DFT results

Ge2As2Te5 (space group P-3m1), antimony substituting for germanium, 1 in 8
functional: LDA
calculated widest band gap in the vicinity of the Fermi level: 0.258 eV
calculated E_gap (HOMO-LUMO): 0.000 eV

MgVO3 (space group Cmcm), Ge substituting for Mg, 1 in 8
functional: r2SCAN
calculated widest band gap in the vicinity of the Fermi level: 1.525 eV
calculated E_gap (HOMO-LUMO): 1.525 eV